Calculated properties

## Pd2Si (space group Fm-3m, #225)
DFT (PBEsol) results
calculated density: 8.837 g/cm3
average nearest-neighbor distance ⟨dNN⟩: 2.450 Å
lattice constant a: 5.658 Å
mean Pd-site bond distance (CN = 10): 2.677 Å
experimental value: Pd2Si (P-62m): density 9.59 g/cm³